ordered Mo0.5W0.5O3 (Cmm2) was studied in PBE0 (remark: doubtful: the cell and its end members may not have kept one structure), where its formation energy referenced to the P-421m phases of WO3 and MoO3 equals 4.673 meV/atom. Within PET-OMAD-S (machine-learned potential), AlLiSe2 (P-3m1) is found to have an E_f of -1.05 eV atom⁻¹. MgPb3Se3Te (R3m) (on the lattice of CdPb3Se3Te) was studied in r²SCAN+SOC, where its calculated energy gap equals 1.22 eV. Within SCAN+rVV10, AlBN2 (P-4m2) (-4.5% uniaxial strain along [100]) is found to have an energy relative to the unstrained structure of 31.64 meV/atom and an applied uniaxial stress (σ > 0 for tension) of -29.12 GPa.